Computed values

CCSD(T) embedded in RPA+ run on Si, nitrogen diffusing interstitially, charge state -1 (remark: HSE06's gap at that k-point is only 0.20 eV in one structure, and the RPA is unsure at small gaps; HSE06's own value at that k-point differs by 0.67 eV from that with the cell's usual sampling, so the defect's levels disperse or its state differs; The program warned of excitonic_instability) finished: migration barrier (in all three dimensions) = 0.40 eV
r2SCAN+U run on Ni0.625Mg0.375O (space group Fm-3m, #225), random substitutional alloy finished: mean sizes of spin moments in atomic spheres (Ni) = 1.67 μB